Formula & System & Method & Remark & Result \\
\hline
gas-phase reaction Co(MeCp)(C2H4)2 + NH3 → Co(NH2)(C2H4)2 + MeCpH & - & r2SCAN-D4//PBE0-D3(BJ) & not checked against measurements & ΔrH(298 K) 150.4 kJ mol⁻¹ \\
gas-phase reaction Be(OEt)2 → BeH(OEt) + MeCHO & - & CCSD(T)//PBE0-D3(BJ) & not checked against measurements & ΔrH(298 K) 200.6 kJ mol⁻¹ \\
gas-phase reaction BH2N(C(CH3)(NCH3))(CH3) → CH3NC(CH3)NCH2 + BH3 & - & r2SCAN-D4//PBE0-D3(BJ) & not checked against measurements & heat of reaction, ΔH, at 298 K 279.6 kJ mol⁻¹ \\
gas-phase reaction Ga(dmap) + H2O → Ga(OH) + Hdmap & dmap: 1-dimethylamino-2-propoxo & ωB97M-V//PBE0-D3(BJ) & not checked against measurements & ΔrH(298 K) 28.3 kJ mol⁻¹; Gibbs free energy of reaction at 298 K and 1 bar 22 kJ mol⁻¹; Gibbs free energy of reaction at 500 K and 1 bar 17 kJ mol⁻¹; Gibbs free energy of reaction at 700 K and 1 bar 12 kJ mol⁻¹ \\
the gas-phase oxidative addition Rh(EtCp) + H2 → RhH2(EtCp) & - & r2SCAN-D4//ωB97X-D3(BJ) & the same calculation in ωB97M-V missed its lab check on transition metals' reaction enthalpies & reaction enthalpy ΔH$_r$ (298 K) -153.5 kJ mol⁻¹ \\
gas-phase reaction HfCpCl3 + SiH(OSiH3)3 → HfHCl3 + Si(OSiH3)3(cyclo[CHCHCHCHCH]) & second reactant: a molecular model of a hydride; surface modeled: silica & PW6B95-D3(BJ)//ωB97X-D3(BJ) & not checked against measurements & reaction enthalpy ΔH$_r$ (298 K) 189.6 kJ mol⁻¹ \\
Zn(C$_2$H$_5$)$_2$ + HI → Zn(C$_2$H$_5$)I + C$_2$H$_6$ (gas-phase protonolysis) & - & PW6B95-D3(BJ)//ωB97X-D3(BJ) & - & reaction enthalpy ΔH$_r$ (298 K) -194.4 kJ mol⁻¹ \\
gas-phase reaction MoF3 → MoF2 + F & - & optB88-vdW//PBE0-D3(BJ) & - & heat of reaction, ΔH, at 298 K 561.2 kJ mol⁻¹ \\